O vacancy with 2 added F atoms near the amorphous Al2O3/amorphous In3GaZn2O8 interface, z = 0.4 Å into amorphous Al2O3, with z = 0 at interface 2
functional: HISS
remark: one site in one model; includes a wider rearrangement of the stack; not checked against measurements
binding energy of 2 F relative to free atoms (positive = bound), in charge state 0 before and after: 10.87 eV

polar orthorhombic (Pca21) ZrO2 with Al on 12.5% of the cation sites and compensating vacancies on 3.12% of the O sites, unstressed, one Zr28Al4O62 SQS, uniform polarization inversion, SA-type oxygen displacement across the cation planes, Pbcm structure on the path
functional: DFT (LDA)
remark: the same calculation in r2SCAN+rVV10 missed its lab check; the polar phase is strongly distorted; real films switch at far lower fields
forward intrinsic coercive field (maximum-slope estimate from the switching path): 18.8 MV/cm
intrinsic Ec from the steepest slope of the path (backward): 14.8 MV/cm

the gas-phase dissociative ionization e⁻ + InH → In + H⁺ + 2 e⁻
functional: CCSD(T)//ωB97X-D3(BJ)
remark: not checked against measurements
0 K thermochemical threshold energy: 16.06 eV

an isolated pair of neutral Li and W atoms, lowest electronic state found, relative to the separate atoms
functional: scalar-relativistic ωB97M-V
remark: not checked against measurements; lacks spin-orbit coupling, which matters here
interaction energy at a separation of 0.7 Å: 122.6 eV
interaction energy at a separation of 0.8 Å: 75.41 eV
interaction energy at a separation of 0.9 Å: 46.93 eV
interaction energy at a separation of 1 Å: 29.38 eV
interaction energy at a separation of 1.1 Å: 18.61 eV
interaction energy at a separation of 1.2 Å: 12.05 eV

gas-phase dissociative ionization e⁻ + CoMe(CO) → CoMe + CO⁺ + 2 e⁻
functional: B2GP-PLYP-D3(BJ)//ωB97X-D3(BJ)
remark: not checked against measurements; the double hybrid and the other functionals disagree; spin-contaminated; an electronic state is unsure
0 K thermochemical threshold energy: 16.29 eV

acid dissociation [Cr(H2O)6]²⁺ ⇌ [Cr(OH)(H2O)4]⁺ + H2O + H⁺ in water
functional: LC-ωPBE-D3(BJ)/SMD//B3LYP-D4 with no outer waters and a literature proton hydration energy
remark: the same calculation in ωB97M-V/SMD missed its lab check; the method's mean absolute error on like measurements is 4.1 log units
pK_a at 25 °C: 6.9

3C-SiC in F-43m, No. 216, interstitial Mg, lowest-energy structure on the migration pathway
functional: DFT (r2SCAN)
remark: not checked against measurements
isotropic elastic dipole in charge state +2 with the Fermi level at the VBM (positive for lattice expansion): 19.2 eV

Ge DB with Ge_2O backbonding near the Al2O3/Ge(001) interface, 0.3 Å into the Ge from interface 2, the lower (001) face of Ge against Al2O3, total charge +1, reaction: Ge-H + H on an anion → bare Ge + H2
functional: hybrid DFT (HSE06)
remark: one path at one site in one model; the atom ends bonded to another, not bare; not checked against measurements
reverse activation energy: 0.20 eV
ΔE = E_final − E_initial: 1.20 eV